Computed values

We ran r²SCAN+SOC on the Au_{Zn} defect in LaZnC [C2/m, #12] (site fraction 1/8) (remark: doubtful: it includes the strain energy of another functional's geometry) and found that its substitution energy E_sub is -0.90 eV.
When Ni substituting for Co in Sc2Ru3Co [R-3m] (1 in 4) is calculated with HSE06 (remark: doubtful: it includes the strain energy of another functional's geometry), the substitution energy E_sub is -0.10 eV.
When CaY₆Se₈ [Fm3̄m, #225] is calculated with SG4 (remark: doubtful), the density of states within about 0.4 eV of the Fermi energy is 0.418 states/eV per atom.
We ran r²SCAN-L on the neutral Feᵢ defect in FeCuO₃ [R3̄, #148] (40-atom host supercell, chemical potentials taken from the elemental phases) (remark: not the ground state; doubtful: it includes the strain energy of another functional's geometry) and found that its formation enthalpy is 0.41 eV.
When the Sb_{Se} defect (6-fold site) in BaMnZnSe₃ [Cmcm, #63] (site fraction 1/18) is calculated with r2SCAN (remark: not the ground state), the lattice constant a is 4.111 Å, the unit-cell parameter b is 14.15 Å, the c lattice constant is 10.46 Å, the mean distance between the dopant and the closest atom is 2.576 Å and the change in cell volume per atom is 0.919 %.
We ran HISS on a (112̄0) slab of ScZnIn [P6₃mc, #186] (8.9 Å thick) and found that its calculated bandgap is 0.00 eV.
When a (110) slab of Y₃Ru₂Zn [P4/mmm, #123] (9.6 Å thick) is calculated with HSEsol, the work function is 3.61 eV.
We ran r2SCAN on the neutral Bi_{Au} defect (site 2 of 2) in AuBiO₂ [C2/m, #12] (simulation box of 32 atoms) (remark: doubtful: differences from other cells or methods may come from unequal k-meshes, smearings or other settings) and found that its largest on-site spin moment is 0.356 μ_B.
When Cu substituting for Sn in SnGe3Se3Te [R3m] (1 in 4) is calculated with HSE06 (remark: doubtful), the substitution energy E_sub is 0.19 eV.
When the Ge_{Si} defect (9-fold site) in Nb₅Si₃ [Fmmm, #69] (site fraction 1/12) is calculated with HSE06, the substitution energy E_sub is 0.64 eV.
We ran LDA on the neutral Se_{Cu} defect in Ba₄Cu₃O₆Se [Im3̄m, #229] (28-atom host supercell, chemical potentials taken from the elemental phases) and found that its formation enthalpy is 0.84 eV.
When TaSe₄ [P4/mcc, #124] is calculated with r2SCAN, the mean atomic volume is 22.9 A^3/atom.
We ran EAM (force field) on PtPd₆Ag₂ [C2/m, #12] (remark: without LO-TO splitting) and found that its ω_max(Γ) is 199 cm⁻¹.
We ran r2SCAN on the Fe_{Rh} defect in Hf₃Rh₂In₃ [P6̄2m, #189] (site fraction 1/6) and found that its density of states within about 0.4 eV of the Fermi energy is 0.432 states/eV per atom.
When a (101̄0) slab of CoPtCu₄ [P3̄m1, #164] (13.5 Å thick) is calculated with PET-OMat-S (machine-learned potential), the surface energy γ is 1.56 J/m².
When the Sb_{Mg} defect in alpha-Mg₂C₃ (site fraction 1/12) is calculated with LDA, the calculated widest gap in the density of states around EF is 0.647 eV and the calculated HOMO-LUMO gap is 0.000 eV.
We ran PBEsol on CdSbO2Cl [P21/m] and found that its mean atomic volume is 17.8 A^3/atom.
We ran PBEsol on Si substituting for B (site 3 of 5) in AlB5N6 [P3m1] (20% Si) (remark: doubtful) and found that its net spin magnetic moment per cell is 0.091 μ_B and its largest on-site spin moment is 0.013 μ_B.
We ran PBEsol on NaLiMn₂Cl₆ [R3, #146] (remark: doubtful) and found that its electron band mass is 5.55 mₑ.
When the (0001) surface of Pu2O3 [P-3m1] (11.7 Å film) is calculated with r2SCAN (remark: doubtful), the density of states within about 0.2 eV of the Fermi energy is 0.972 states/eV per atom and the spin polarization near EF is 100 %.
When Cr4ZnC2P [P-6m2] is calculated with HISS, the density of states within about 0.2 eV of the Fermi energy is 0.399 states/eV per atom.
When the Ga_{Sn} defect in Ca₃Pd₄Sn₂ [C2/m, #12] (site fraction 1/8) is calculated with PBEsol, the density of states within about 0.4 eV of the Fermi energy is 0.455 states/eV per atom.
We ran r2SCAN on In₇HgP₄As₄ [P1, #1] (near pair) and found that its lattice constant a is 8.419 Å, its unit-cell parameter b is 8.457 Å, its c lattice constant is 12.86 Å and its shortest Hg···Hg pair distance d_min is 3.974 Å.
We ran r2SCAN on a (010) slab of CoTi₂S₄ [C2/m, #12] (5.0 Å thick) and found that its net magnetization is 0.38 μB per atom.
When Zr5FePt2 [Pbam] is calculated with PBEsol, the formation energy is -0.60 eV/atom.
When Zr4Co [Ibam] is calculated with PET-OMat-S (machine-learned potential), the mean atomic volume is 20.7 A^3/atom.
When La2PtCuGe4 [Amm2] is calculated with PBEsol, the formation energy is -0.82 eV/atom.
We ran PBEsol+DMFT on a (010) slab of MnBSi [P2₁/m, #11] (4.3 Å thick) and found that its largest paramagnetic-state d-shell local moment at long times is 1.831 μ_B and its largest instantaneous d-shell moment m_inst is 2.538 μ_B.
We ran PBEsol on PbCd₂ZnSe₄ [Cm, #8] (remark: without LO-TO splitting) and found that its ω_max(Γ) is 220 cm⁻¹.
When a (100) film of PdAuAg (about 9 Å thick (on the ordered crystal's own axes), with Mg for the outermost Ag) is calculated with HSE06, the calculated bandgap is 0.00 eV.
When the neutral Va_{Ir} defect (site 2 of 2) in TaWIr₆ [P4/mmm, #123] (simulation box of 32 atoms) is calculated with PBEsol, the density of states within about 0.4 eV of the Fermi energy is 0.466 states/eV per atom.
We ran SG4 on a (112̄0) slab of W₂RuIr₄Cu [P3m1, #156] (6.8 Å thick) and found that its density of states within about 0.2 eV of the Fermi energy is 1.048 states/eV per atom.